Within RPA@r2SCAN, Pd5Al (Cmmm, no. 65) is found to have a formation energy of -0.44 eV/atom.